Calculated properties

With TM, we obtain for the point defect Cd<sub>In</sub> in trigonal Y-Ru-In compound Y<sub>6</sub>RuIn<sub>2</sub> (space group P31m) (1 in 6) (remark: doubtful: it includes the strain energy of another functional's geometry) a substitution energy of 0.70 eV.
With r2SCAN+D4, we obtain for the point defect Ga<sub>Cd</sub> in monoclinic H<sub>2</sub>Cd<sub>2</sub>SO<sub>6</sub> (space group C2/c) (1 in 8) a substitution energy of 1.07 eV.
With LAK, we obtain for As substituting for S (next to 4 Cd) in Cd4ZnS5 (space group I-4) (1 in 15) (remark: doubtful: it includes the strain energy of another functional's geometry) a substitution energy of 2.77 eV.
Calculations on the point defect Pd<sub>Cu</sub> (site 1 of 3) in hexagonal Au-Cu-Sn compound AuCu<sub>6</sub>Sn<sub>5</sub> (space group P-6m2) (1 in 18) with MACE-MPA-0 (machine-learned potential) yield a substitution energy of -1.03 eV.
Calculations on the point defect P<sub>S</sub> (site 1 of 3) in a sheet of WTaS<sub>3</sub>Se (1 in 18) with r2SCAN yield a substitution energy of 1.92 eV.
Calculations on the point defect Sb<sub>S</sub> (site 1 of 6) in monoclinic BiAs<sub>3</sub>S<sub>6</sub> (space group P2<sub>1</sub>/m) (1 in 24) with r2SCAN+D3(BJ) (remark: doubtful) yield a substitution energy of 0.88 eV.
Calculations on the point defect Sn<sub>Zn</sub> in stannite ZnCu<sub>2</sub>GeSe<sub>4</sub> (space group I-42m) (1 in 4) with r2SCAN+rVV10 yield a substitution energy of 2.00 eV.
With PET-OMat-S (machine-learned potential), we obtain for Sb substituting for Mg in MgLaCuP2 (space group P3m1) (1 in 6) a substitution energy of 2.62 eV.
Calculations on the point defect W<sub>Nb</sub> in rock-salt NbC (space group Fm-3m) (1 in 16) with HSE06 (remark: doubtful) yield a substitution energy of 1.74 eV.
Calculations on Se substituting for As in AlAs (space group P42/mnm) (1 in 16) with PBEsol yield a substitution energy of 0.39 eV.
With PBEsol, we obtain for the point defect S<sub>Te</sub> (4-fold site) in tetragonal vanadium silver telluride (V<sub>4</sub>AgTe<sub>8</sub>) (space group I-4m2) (1 in 16) a substitution energy of -0.44 eV.
Calculations on the point defect Si<sub>Al</sub> (4-fold site) in monoclinic hafnium zirconium aluminum carbide (Hf<sub>2</sub>Zr<sub>2</sub>Al<sub>2</sub>C<sub>5</sub>) (space group Cm) (1 in 6) with HSE06 (remark: doubtful: it includes the strain energy of another functional's geometry) yield a substitution energy of -0.01 eV.
With PBEsol, we obtain for the point defect B<sub>C</sub> (next to 1 Si and 3 Ti) in trigonal Ti<sub>2</sub>SiMoC<sub>4</sub> (space group P3m1) (1 in 16) a substitution energy of 1.98 eV.
With BLYP, we obtain for Se substituting for Te in Ag2CdSnTe4 (space group I-42m) (1 in 16) (remark: doubtful: it includes the strain energy of another functional's geometry) a substitution energy of -0.23 eV.
With optB88-vdW, we obtain for the point defect Sn<sub>In</sub> (site 1 of 5) in triclinic indium gallium phosphide (In<sub>5</sub>Ga<sub>3</sub>P<sub>8</sub>) (space group P1) (1 in 10) (remark: doubtful: it includes the strain energy of another functional's geometry) a substitution energy of 1.12 eV.
Calculations on La substituting for Sr (14-fold site) in Sr3Mg2 (space group P4/mbm) (1 in 24) with HSE06 yield a substitution energy of 0.44 eV.